| Compound | Case | Method | Remark | Largest free energy barrier at 80 °C measured from the reactants or any preceding minimum [kJ mol⁻¹] | lg(k/s⁻¹) per bond from Eyring theory at 80 °C and c(etchant) = 1 mol/L |
|---|---|---|---|---|---|
| the aqueous oxidation of the Si-Si bond of SiF3-SiH3 (a cluster model of silicon) by HO2⁻ | 3 further explicit waters, etchant at 1 mol/L, multistep oxidation | ωB97M-V/SMD//B3LYP-D4 | this method missed its lab check; the change with temperature is unreliable | 68.2 | 2.8 |